Crystal  Symmetry  Case  Theory  Remark  Isotropic hyperfine coupling to arsenic-75 [MHz]  ⁷⁵As dipolar hyperfine coupling A_dip (A∥ = A_iso + 2A_dip) [MHz]
zinc-blende GaAs  F-43m  Ga on As's site next to N on As's site, charge +1, spin 1/2, about C1 symmetry, nucleus: As with 4 Ga at 2.44 to 2.47 Å, 4.16 Å from the atom with the most spin  r2SCAN on HSE06 geometries  the isotropic part lacks core polarization; in a test radical the isotropic part was over 25% off the all-electron value  23.6  18.1